ordered Cd<sub>0.4</sub>Hg<sub>0.2</sub>Zn<sub>0.4</sub>S (Cm)
functional: r2SCAN
calculated lowest direct band-gap energy E<sub>dir</sub>: 1.359 eV

MoNiAu<sub>2</sub> intermetallic (P4mm), Mo<sub>Ni</sub><sup>0</sup> center, 32-atom supercell, elemental reference states
functional: PBEsol
remark: doubtful: the cells may differ in a second way, such as a distortion that only some of them made, so their differences needn't come from the stated change
energy of formation: 0.58 eV

copper bismuth sulfide (CuBiS<sub>2</sub>) (Fdd2), (100) surface plane, film 9.5 angstroms in thickness
functional: LDA
calculated lowest direct band-gap energy E<sub>dir</sub>: 0.863 eV
experimental value: bulk CuBiS2 (Pnma): band gap = 1.65 eV

Mg4Pd2Sn5 (P2/m), Cd substituting for Sn (site 2 of 3), 1 in 15
functional: PET-OMat-S (machine-learned potential)
substitutional energy: 0.06 eV

O8 P2 W1 (C2/m), Si<sub>P</sub> center (site 2 of 2), substitution level 1/8
functional: GW (G0W0 from r2SCAN)
remark: doubtful
calculated max. energy gap near E<sub>F</sub>: 3.137 eV

tantalum molybdenum nitride (TaMoN) (P4/nmm), (101) surface plane, film 5.7 angstroms in thickness
functional: HSE06
mean density of states in a window of roughly ±0.2 eV centred on E<sub>F</sub>: 0.518 states/eV per atom

Pt<sub>3</sub>Ag<sub>2</sub> intermetallic (R-3m), Vac<sub>Ag</sub><sup>0</sup> center, 35 atoms/cell
functional: BEEF-vdW
mean density of states in a window of roughly ±0.4 eV centred on E<sub>F</sub>: 0.856 states/eV per atom

platinum nickel germanide (PtNiGe<sub>2</sub>) (P2<sub>1</sub>/m), Au<sub>Pt</sub> center, doped with 12.5% gold
functional: r2SCAN
mean density of states in a window of roughly ±0.4 eV centred on E<sub>F</sub>: 0.344 states/eV per atom